Crystal, Symmetry, Functional, Remark, DOS near EF (about ±0.4 eV) [states/eV per atom], Spin polarization near the Fermi level [%], Largest atomic spin magnetic moment [μB]
Fe9S8, No. 225, GGA-PBEsol, doubtful, 1.018, -54.38, 1.093